First-principles data

According to r2SCAN, Pb2Si5C4Ge3 (R3m) (at 1 GPa) has a volume of 17.0 Å³/atom.
At the LDA level, GeSi₈C (R3m) shows a density of states within about 0.2 eV of the Fermi energy of 0.079 states/eV per atom.